Simulation summary

Ca2Ir2In [P4/mbm], (1 0 0) slab, 6.9 Å thick layer
functional: HSE12s
remark: doubtful: it includes the strain energy of another functional's geometry
E_surf: 1.12 J/m2